First-principles data

AuInS2 [R-3m] by WC → computed smallest direct gap 0.872 eV
Yb2AgPtSb2 [P-4m2] by PBEsol → highest Γ-point phonon frequency of the simulation cell 158.0 cm⁻¹, energy relative to the composition-weighted average of YbPtSb and YbAgSb in their F-43m forms -12.88 meV atom⁻¹
L12 VPt3 by vdW-DF-cx → minimum optical phonon frequency ω_min at the Γ point (imaginary modes negative) 113.5 cm⁻¹
InAlAsSb [Pmm2], -2.4% biaxial strain in the (100) plane by PET-MAD-S 1.6 (machine-learned potential) → strain energy E_s 11.19 meV atom⁻¹, mean in-plane stress σ_∥ (positive = tensile) -2.624 GPa